DFT results

| formula | space group | theory | remark | formation energy per atom [eV per atom] |
|---|---|---|---|---|
| SnNbBa2O6 | P4/mmm, #123 | DFT-LDA | - | -2.92 |
| K2HgTe | Fm-3m | rSCAN | doubtful: it includes the strain energy of another functional's geometry | -0.88 |
| NiRhCa | Imma, #74 | MS0 | - | -0.25 |
| Al2ScIn3Sb6 | Pmm2, #25 | GGA-PBEsol | - | -0.12 |
| YNbO4 | P2/c | HSE | doubtful: it includes the strain energy of another functional's geometry | -3.37 |
| PbAs2S4 | R-3m, #166 | r2SCAN+rVV10+SOC | - | -0.22 |
| ordered AlSb0.25As0.75 | P2_1, #4 | AM05 | doubtful: it includes the strain energy of another functional's geometry | -0.20 |
| TaAu2Al | P63/mmc | r²SCAN | - | -0.01 |
| BaLiOH | P4/nmm, #129 | RPA@r2SCAN | - | -1.68 |
| In2AlGaS4 | I-42m | HSE | - | -0.81 |
| TiZrCSe | R3m, #160 | PET-OMat-S (machine-learned potential) | - | -1.13 |
| NaLaOSe | P4/nmm, #129 | GGA-PBEsol | - | -2.30 |
| AsP7 | P1 | rVV10 | - | 0.02 |
| LiNbS3 | R3c | r²SCAN | - | -1.12 |
| CuTiZr4 | P4/mmm, #123 | r²SCAN | - | -0.01 |
| LaYAg2 | Amm2 | WC | doubtful: it includes the strain energy of another functional's geometry | -0.27 |
| AuCu2La | P4/mmm, #123 | HSE | - | -0.03 |
| CdPbSSe | C2/m, #12 | SevenNet-0 (machine-learned potential) | - | -0.52 |
| AlScLa2O6 | R-3, #148 | r2SCAN+rVV10 | - | -3.78 |
| Cu3Ga2YO6 | C2/m, #12 | r²SCAN | - | -1.85 |
| Cu2CrS4 | I-42m | rVV10 | - | -0.49 |
| Ga2Cd2S5 | P-3m1, #164 | r2SCAN+rVV10 | doubtful: it includes the strain energy of another functional's geometry | -0.80 |
| Ba4N2HCl | R-3m, #166 | MACE-MPA-0 (machine-learned potential) | - | -0.95 |
| ordered PdIn0.5Al0.5 | P4/mmm, #123 | RPA@r2SCAN | - | -0.75 |
| Ge11C | P3m1 | GGA-PBEsol | - | 0.25 |
| ordered Rb0.75Na0.25I | Cmmm, #65 | GGA-PBEsol | - | -1.57 |
| Ba2AgAsO6 | I4/m | r²SCAN | - | -1.79 |
| Au2Al3 | P-3m1 | r2SCAN+D3(BJ) | - | -0.34 |
| AgKCsAs | Ama2, #40 | r²SCAN | - | -0.47 |
| Pt4Os | I4/m, #87 | RPA@r2SCAN | - | 0.06 |
| SnAlTiPbO6 | Pm, #6 | HSE | doubtful: it includes the strain energy of another functional's geometry | -2.17 |
| TiSrN2 | I-42d, #122 | PET-OMat-S (machine-learned potential) | - | -1.33 |